Calculated properties

At the r2SCAN level, TiMn3Co4 (space group Im-3m) shows a real part of the dielectric function at 633 nm of 16 and an imaginary part of the dielectric function at 633 nm of 17.